* B_i in the a-Ti₀.₅₀Si₀.₅₀ layer of a contact to Si (site 1, coordination 2 Ti + 4 Si, wide sample #8): HSE06+SOC impurity segregation energy from the bulk -0.66 eV, electron barrier height shift 0.012 eV
* P for Si in plane 3 (site 1, with 2 Ge and 2 Si as neighbours) at a contact of amorphous Ti0.50(Si,Ge)0.50 on Si0.5Ge0.5, sample 1: HSE06 (VASP, unrelaxed, k points: 4) impurity segregation energy from the bulk -0.56 eV, electron barrier height shift -0.662 eV
* gallium replacing silicon at site 3 (surrounded by 4 Ti and 2 Si) in atomic plane 1 of sample 6 of an amorphous Ti₀.₅₀Si₀.₅₀ contact on silicon: HSE06 (VASP, unrelaxed) impurity segregation energy from the bulk -1.08 eV, electron barrier height shift 0.150 eV
* interstitial B in the amorphous film of an a-Co₀.₅₀Si₀.₅₀/Si contact (site 1, 1 Co and 3 Si neighbors, sample 1): r2SCAN (our DFT code, on VASP's structure) impurity segregation energy from the bulk -0.78 eV, electron barrier height shift 0.03 eV